First-principles data

Sc$_{4}$Se$_{3}$Te$_{3}$ (space group C2, no. 5); GGA-PBEsol; cell volume per atom 25 Å^3/atom
Si$_{3}$As$_{4}$ (space group Fd$\bar{3}$m, no. 227); MACE-MPA-0 (machine-learned potential); cell volume per atom 20 Å^3/atom